DFT results

formula & symmetry & theory & d$_{NN}$(Co–Zn) [Å] & d$_{NN}$(Ti–Co) [Å] \\
\hline
intermetallic TiCo$_{2}$Zn & Fm-3m & r²SCAN & 2.51 & 2.51 \\